DFT results

At the r²SCAN with HSE06 band edges level, a-Al<sub>2</sub>O<sub>3</sub> covered by Al (remark: a learned potential made the glass; doubtful) shows a Schottky barrier to the valence band of 4.605 eV. At the r²SCAN with HSE06 band edges level, a NbSi<sub>2</sub> contact to 4H-SiC (000-1) (remark: this method failed its lab check) shows a Schottky barrier to the conduction band of 1.27 eV and a Schottky barrier to the valence band of 1.87 eV. At the r²SCAN+rVV10 with HSE06 band edges level, Ni (001) on an andalusite-structured Al<sub>2</sub>SiO<sub>5</sub> (001) substrate shows a Schottky barrier to the conduction band of 3.38 eV. According to r2SCAN, substitutional As on the Si site at the ScSi(010)/Si(001) interface (at a coverage of 0.42 × 10¹⁴ atoms cm⁻²) (remark: an idealized interface; this method failed its lab check) has an impurity energy at the interface relative to the Si interior of -1.08 eV and a segregation energy E<sub>seg</sub> from the ScSi interior of 0.08 eV. At the r²SCAN+rVV10 level, TiAl(101) on MgF2(110) (rutile structure) shows an interface spacing of 2.15 Å. According to r²SCAN+rVV10 with HSE06 band edges, hexagonal MoTe<sub>2</sub> (0001)/InSe (0001) [P6<sub>3</sub>/mmc] has a VBM of MoTe<sub>2</sub> relative to InSe of 0.54 eV and a CBM of MoTe<sub>2</sub> relative to InSe of 0.62 eV. At the r²SCAN+rVV10 level, MgF<sub>2</sub> (110) on top of Ba<sub>2</sub>ZnBi<sub>2</sub> (110) shows a work of separation of 0.57 J m⁻², a shortest interatomic distance across the interface of 2.57 Å and an interface dipole (ID) of 1.06 eV. According to r²SCAN+rVV10 with HSE06 band edges, WS<sub>2</sub> (0001)/MgGeAs<sub>2</sub> (110) has a VBM of WS<sub>2</sub> relative to MgGeAs<sub>2</sub> of -0.08 eV and a CBM of WS<sub>2</sub> relative to MgGeAs<sub>2</sub> of -0.09 eV. According to r²SCAN with HSE06 band edges, a-HfO<sub>2</sub> covered by crystalline Rh<sub>3</sub>Pt, with 7 O/nm² at the interface (remark: a learned potential made the glass; doubtful) has a Schottky barrier to the valence band of 1.791 eV. At the r2SCAN level, an a-La<sub>0.6</sub>Be<sub>0.4</sub>O<sub>1.3</sub>/GaSb stack (remark: a learned potential made the glass; this method failed its lab check) shows an insulator density of 5.557 g/cm³ and an insulator ε<sub>∞</sub> of 3.908. According to a dielectric-dependent hybrid + SOC, KNbO3/KSbO3 on SrTiO3(001) has a VBM of KNbO<sub>3</sub> relative to KSbO<sub>3</sub> of 0.371 eV, a computed energy gap of KNbO<sub>3</sub> of 2.983 eV and a computed energy gap of KSbO<sub>3</sub> of 1.436 eV. According to r²SCAN+rVV10 with HSE06 band edges, the Ti<sub>3</sub>AlC (100)/ZnGa<sub>2</sub>O<sub>4</sub> (100) contact (remark: this method failed a lab check: a barrier's change between two metals on one substrate) has a Schottky barrier to the conduction band of -0.04 eV and a Schottky barrier to the valence band of 4.45 eV. According to r²SCAN with HSE06 band edges, a ScNi contact to H-terminated diamond (001) (remark: this method failed its lab check) has a Schottky barrier to the conduction band of 3.65 eV and a Schottky barrier to the valence band of 1.64 eV. According to dielectric-dependent PBE0, an a-Zr<sub>0.6</sub>Y<sub>0.4</sub>O<sub>1.8</sub>/GaN stack (remark: a learned potential made the glass) has a computed E<sub>g</sub> of the dielectric of 5.689 eV. At the r2SCAN level, a-Al<sub>2</sub>O<sub>3</sub> covered by crystalline V<sub>3</sub>Ta, with 7 O/nm² at the interface (remark: a learned potential made the glass) shows a workfunction of the detached gate metal of 5.007 eV and a W<sub>sep</sub> (unrelaxed) of 3.047 J m⁻². At the r²SCAN+rVV10 level, R-3m NaHoS2(10-14) on I4/mmm BaO2(001) shows a work of separation of 1.09 J m⁻², a shortest interatomic distance across the interface of 2.25 Å and an interface dipole (ID) of 1.48 eV.